Calculations on cubic Rb2PbPdBr6 (Fm-3m) with r²SCAN+rVV10 yield a dNN(Pd–Br) of 2.62 Å, a dNN(Pb–Br) of 2.90 Å and a dNN(Rb–Br) of 3.90 Å.

With r2SCAN meta-GGA, we obtain for ReGa4 (Im-3m) a dNN(Re–Ga) of 2.49 Å.

Calculations on cubic Zr6ZnIn (Pm-3) with r2SCAN meta-GGA yield a first-neighbor distance r(Zr–Zr) of 2.74 Å, a dNN(Zr–Zn) of 3.10 Å and a dNN(Zr–In) of 3.12 Å.

Calculations on triclinic C8H13CuN5O7 (P-1) with r²SCAN+rVV10 yield a dNN(O–H) of 0.97 Å, a dNN(N–H) of 1.03 Å, a dNN(C–H) of 1.08 Å, a dNN(C–O) of 1.25 Å, a dNN(C–N) of 1.31 Å and a first-neighbor distance r(N–N) of 1.36 Å.

Calculations on tetragonal Mn3CoPd12 (P4/mmm) with r2SCAN meta-GGA yield a dNN(Co–Pd) of 2.72 Å, a first-neighbor distance r(Pd–Pd) of 2.72 Å and a dNN(Mn–Pd) of 2.74 Å.

With r²SCAN+rVV10, we obtain for monoclinic C15H12FN3O (P21) a dNN(C–H) of 1.08 Å, a dNN(C–O) of 1.22 Å, a first-neighbor distance r(N–N) of 1.32 Å, a dNN(C–F) of 1.35 Å, a dNN(C–N) of 1.35 Å and a first-neighbor distance r(C–C) of 1.38 Å.

Calculations on monoclinic Sc2Zr3Rh2 (C2/m) with r2SCAN meta-GGA yield a dNN(Zr–Rh) of 2.67 Å and a dNN(Sc–Rh) of 2.84 Å.

Calculations on hexagonal LaPt4In4 (P63/mmc) with r2SCAN meta-GGA yield a dNN(Pt–In) of 2.71 Å and a dNN(La–Pt) of 3.05 Å.